Simulation summary

According to rev-vdW-DF2, the reaction Ta((CH3)3CN)(N(CH3)2)2(NH2)* → Ta((CH3)3CN)(N(CH3)2)2(NH)* + H* on N-terminated ε-TaN(10-11) has a net Bader charge on the adsorbate in the transition state of -0.60 e and a zero-point correction to the forward barrier of -0.18 eV.